strontium dibromide [R-3m] by rev-vdW-DF2 -> shear modulus (VRH average) 6.90 GPa, VRH-averaged elastic modulus E 17.91 GPa, elastic constant C11 32.46 GPa, elastic constant C12 11.85 GPa, elastic constant C13 11.10 GPa
C2In4SnTe [P-6m2] by LDA -> electronic density of states near the Fermi level (within about 0.2 eV) 0.355 states/eV per atom
Ac2O3 [P-3m1], -1% biaxial strain in the (0001) plane by LDA -> computed minimum direct band gap 3.722 eV
YLuO3 [Pnma], -1.5% biaxial strain in the (100) plane by PBE0 -> computed minimum direct band gap 6.973 eV
AsB7N3P3 [Imm2], under 8 GPa by PBEsol (remark: doubtful: the gap is so narrow that the bands may be crossed or inverted) -> computed minimum direct band gap 0.069 eV
C4Ge5Si7 [Pm] by optPBE-vdW -> electronic density of states near the Fermi level (within about 0.4 eV) 0.070 states/eV per atom
tetragonal silicon(IV) sulfide [I-42d] by MS1 -> average electron effective mass 0.56 m_0
VPd3 [P63/mmc], +1.5% biaxial strain in the (0001) plane by rVV10 -> ΔE vs. the undeformed cell 6.506 meV per atom, average in-plane stress (tensile positive) 4.300 GPa
Ba3O9PbSn2 [P-3m1] by HSE06 -> computed band gap Eg 1.46 eV
Al2NbRhRu2 [P4mm] by r²SCAN -> volume 14.2 Å^3/atom
AgGaNi4 [Cmmm] by HSE06 (remark: without LO-TO splitting) -> highest-frequency Γ mode without LO–TO splitting 248 1/cm
WMo4Al3 [I4/mcm] by PET-MAD-S 1.6 (machine-learned potential) -> lowest zone-center optical phonon frequency (negative if imaginary) 87.37 1/cm
MnAl2TiO6 [R3] by HSE06 (remark: not the ground state) -> max. atomic spin moment ms 4.311 μB
BaPtS3 [P63/mmc] by PBEsol -> formation enthalpy -1.05 eV/atom
NbS3Se5W3 [P3m1], under 2 GPa by GFN1-xTB (tight binding) -> electronic density of states near the Fermi level (within about 0.4 eV) 0.351 states/eV per atom
Nb15V [Cmmm] by r²SCAN -> crystal density 8.470 g/cm3, mean nearest-neighbor separation 2.816 Å, unit-cell parameter a 6.582 Å, lattice constant b 9.263 Å, c lattice constant 9.291 Å, average V-site bond length (8 nearest neighbors) 2.816 Å
C6H14Cl4CoSb2 [P21/c] by r2SCAN+rVV10 -> magnetization M 0.11 Bohr magnetons per atom
Sc3CrN4 [P2/c] by HSE06 -> computed band gap Eg 1.65 eV
SSe5Sn5 [Cm] by SOGGA -> volume 25.9 Å^3/atom
Cu4ZnCdSi2S4Se4 [P1], +1% uniaxial strain along [010] by MACE-MPA-0 (machine-learned potential) -> volume 20.9 Å^3/atom
Cs2I6RbTl3 [C2/m], biaxially strained by -1.2% in the (001) plane by PBE0 -> computed minimum direct band gap 4.595 eV
φ-AgIn2 [I4/mcm], +1.5% uniaxial strain along [001], other dimensions held by LDA -> electronic density of states near the Fermi level (within about 0.2 eV) 0.378 states/eV per atom
Fe4PtNi [P6/mmm], +2% biaxial strain in the (0001) plane by r2SCAN+rVV10 -> electronic density of states near the Fermi level (within about 0.2 eV) 1.061 states/eV per atom, spin polarization near EF -75.10 %, max. atomic spin moment ms 2.926 μB
AlAs5B2Ga2 [P1], Cm-type order, 42% pairs of dissimilar atoms by MS1 -> computed band gap Eg 0.86 eV